With r2SCAN on r2SCAN+rVV10 geometries, we obtain for an F atom (in ClF2; bonded to Cl) of reacted ClF3 (split into ClF2 (on O and Zn) and F (on Zn)) on adsorbate-free wurtzite-type ZnO(10$\bar{1}$0) (0.75 nm⁻² coverage) (remark: other products may be lower; less sure, as electrons probably drifted into a level that the hole pulls down) a Bader charge of F (with the core hole, counting its charge) of 0.04 e and an adsorbate's gain of Bader electrons with the core hole (which overstates the charge transfer) of 0.47.
Calculations on a surface F atom (bonded to Hf; 0.5 Å below the adsorbate-free surface's top heavy atom) beside intact adsorbed ClF3 on fluorinated monoclinic HfO2(-111), with 18.3 F per nm² (coverage 0.76 per nm²) with r2SCAN on r2SCAN+rVV10 geometries (remark: the surface is metastable, as it has a lower form; partly dissociated, with a bond stretched by over 18%; a bond of the surface opens) yield a Bader charge of F (ground state) of -0.68 e and a Bader charge of F (with the core hole, counting its charge) of 0.04 e.
Calculations on an F atom (bonded to Mo; one of 5 alike) of intact adsorbed MoF6 on β-Si$_{3}$N$_{4}$(0001) slab terminated by 6.0 OH and 6.0 NH per square nanometer of surface (0.67 nm⁻² coverage) with r2SCAN on r2SCAN+rVV10 geometries (remark: the surface is metastable, as it has a lower form; a bond of the surface opens) yield a Bader charge of F (ground state) of -0.57 e and a range of the initial-state F 1s shifts over the like atoms (highest less lowest) of 0.61 eV.
Calculations on a surface F atom (bonded to Al, and to Si of the adsorbate; level with the adsorbate-free surface's top heavy atom) beside reacted SiH2Cl2 (split into ClH2Si (on Al and F) and Cl (on Al)) on AlN(0001), with three F for every four top Al atoms (coverage 1.00 per nm²) with r2SCAN on r2SCAN+rVV10 geometries (remark: the slab has an unscreened polarization field; other products may be lower) yield a Bader charge of F (ground state) of -0.89 e and a Bader charge of F (with the core hole, counting its charge) of -0.09 e.
Calculations on an yttrium–sodium defect pair ($\mathrm{Y_{Ca}}$–$\mathrm{Na_{Ca}}$) in calcium fluoride [Fm$\bar{3}$m] (charge 0, atom: F with 1 Y at 2.23 Å, 2 Ca at 2.36 to 2.37 Å and 1 Na at 2.52 Å, 2.2 Å from the defect) with DFT (r2SCAN) yield a Bader charge of F (ground state) of -0.83 e and a change in the Bader charge of F (from the perfect crystal) of 0.02 e.
Calculations on an F atom (in CF2; bonded to C; one of 2 alike) of reacted CF2 (turned into C2H3F2 (with CH3 from the slab, on Si)) on Si(111), with one CH3 on each top Si atom (coverage 0.87 per nm²) with r2SCAN on r2SCAN+rVV10 geometries (remark: other products may be lower) yield a Bader charge of F (ground state) of -0.68 e, a Bader charge of F (with the core hole, counting its charge) of 0.03 e and an adsorbate's gain of Bader electrons with the core hole (which overstates the charge transfer) of 0.46.
Calculations on an F atom (in C5HF6O2; bonded to C; one of 6 alike) of reacted hexafluoroacetylacetone (enol) (split into C5HF6O2 (on Sn) and H (on O)) on clean rutile SnO$_{2}$(110) (0.78 nm⁻² coverage) with r2SCAN on r2SCAN+rVV10 geometries (remark: other products may be lower) yield a Bader charge of F (ground state) of -0.65 e, a Bader charge of F (with the core hole, counting its charge) of 0.07 e, an adsorbate's gain of Bader electrons with the core hole (which overstates the charge transfer) of 0.13 and a range of the initial-state F 1s shifts over the like atoms (highest less lowest) of 0.15 eV.
With r2SCAN on r2SCAN+rVV10 geometries, we obtain for an F atom (in a molecule with no bond to the surface; bonded to Cl; accepting an H bond from O; one of 2 alike) of intact adsorbed ClF3 on OH-terminated amorphous InGaZnO$_{4}$ (6.9 OH nm⁻²) (0.86 nm⁻² coverage) (remark: one small patch, and a learned potential made the glass; the surface is metastable, as it has a lower form; at best metastable, as a reacted form is lower) a Bader charge of F (ground state) of -0.47 e and a range of the initial-state F 1s shifts over the like atoms (highest less lowest) of 0.33 eV.
Calculations on an F atom (in C2F3O2; bonded to C, and to Y of the surface) of the adsorbed product of the step OH* + CF3COOH → O2CCF3* + H2O on hydroxylated (111) surface of bixbyite-type Y$_{2}$O$_{3}$ with a bridging OH coverage of 3.1 nm⁻² (0.52 nm⁻² coverage) with r2SCAN on r2SCAN+rVV10 geometries (remark: the product may have lower forms) yield a Bader charge of F (ground state) of -0.68 e, a Bader charge of F (with the core hole, counting its charge) of 0.04 e and an adsorbate's gain of Bader electrons with the core hole (which overstates the charge transfer) of 0.12.
With DFT (r2SCAN), we obtain for fluorine trapped by the nickel vacancy in Ni$_{2}$Al$_{3}$ [P$\bar{3}$m1] (F in 2-fold Al coordination) a Bader charge of F of -1.01 e and a Bader volume of F of 12.3 Å³.
Calculations on an F atom (bonded to Ta; one of 2 alike) of intact adsorbed TaF5 on bare α-Al2O3(0001) (coverage 0.73 per nm²) with r2SCAN on r2SCAN+rVV10 geometries yield a Bader charge of F (ground state) of -0.62 e, a Bader charge of F (with the core hole, counting its charge) of 0.03 e and an adsorbate's gain of Bader electrons with the core hole (which overstates the charge transfer) of 0.26.
Calculations on an F atom (in F5W; bonded to W; F-W 1.87 Å) of the adsorbed product of the step WF6 → WF5* + F* on Ru(0001), with a quarter layer of O in hcp hollows (2×2) (coverage 0.99 per nm²) with r2SCAN on r2SCAN+rVV10 geometries (remark: the product may have lower forms) yield a Bader charge of F (ground state) of -0.61 e, a Bader charge of F (with the core hole, counting its charge) of 0.04 e and an adsorbate's gain of Bader electrons with the core hole (which overstates the charge transfer) of 0.76.
With DFT (r2SCAN), we obtain for a vacancy–fluorine defect pair ($\mathrm{V_{O}}$–$\mathrm{F_{O}}$) in cubic scandia [Ia$\bar{3}$] (charge +1, atom: F with 4 Sc at 2.18 to 2.30 Å and 5 O at 2.69 to 2.75 Å, part of the defect) (remark: leaves out electrons in basins with no nucleus) a Bader charge of F (ground state) of -0.84 e.
With DFT (r2SCAN), we obtain for an yttrium–fluorine defect pair ($\mathrm{Y_{Hf}}$–$\mathrm{F_{O}}$) in ordered Hf$_{0.5}$Zr$_{0.5}$O$_{2}$ [Pc] (polar orthorhombic phase, Hf and Zr in alternate (001) planes, charge 0, on the O site with 2 Hf at 2.04 to 2.13 Å and 1 Zr at 2.17 Å, atom: F with 1 Y at 2.20 Å, 1 Hf at 2.22 Å, 1 Zr at 2.22 Å and 6 O at 2.41 to 2.77 Å, part of the defect) a Bader charge of F (ground state) of -0.82 e.
Calculations on diffusion of interstitial fluorine in titanium carbide [Fm$\bar{3}$m] (resting state: F_C + kicked-out C, values at the highest TS for 3D diffusion, F coordination: 1 C + 3 Ti, off-lattice host C) with DFT (r2SCAN) yield a Bader charge of F of -0.76 e and a Bader volume of F of 7.8 Å³.
With r2SCAN on r2SCAN+rVV10 geometries, we obtain for an F atom (in F4W; bonded to W, and to Ti of the surface; one of 4 alike) of the adsorbed product of the step WF5* → WF4* + F* (earlier: WF6 dissociates at its bond to F) on bare, unpassivated (100) TiN (0.86 nm⁻² coverage) (remark: the product may have lower forms) a Bader charge of F (ground state) of -0.73 e, a Bader charge of F (with the core hole, counting its charge) of -0.03 e, an adsorbate's gain of Bader electrons with the core hole (which overstates the charge transfer) of 0.65 and a range of the initial-state F 1s shifts over the like atoms (highest less lowest) of 0.38 eV.